Computed values

The (Li_Al–Mg_Al) defect complex in 2H-AlN (defect charge -1, total spin 1, approximate point group Cs) was studied in r2SCAN on HSE06 geometries, where its total net spin on aluminum atoms equals 0.00 electrons, its total net spin on lithium atoms equals 0.06 electrons, its total net spin on magnesium atoms equals 0.00 electrons and its total net spin on nitrogen atoms equals 1.94 electrons.